Simulation summary

rev-vdW-DF2 gives Ni(CH3CH(CH2)NCHCHNCH(CH3)CH3)(iPr-dad) adsorbed on Al-terminated NiAl(100) (iPr-dad: 1,4-diisopropyl-1,4-diazabutadiene) a largest Ni-C bond length inside the adsorbate of 2.02 angstrom.